compound, symmetry, system, functional, result
ScPtHg, F-43m, -, r²SCAN, volume 21.9 A^3/atom
CrSbO4, I4_1md, start: HSE06, spin-polarised G0W0 from HSE06, separation between the conduction band edge and the lowest unoccupied d level in G₀W₀ starting from HSE06 1.33 eV
CdOsF6, R-3, -, r²SCAN, volume 14.2 A^3/atom
Ba2Au15As2, R-3m, -, r²SCAN, heat of formation -0.25 eV/atom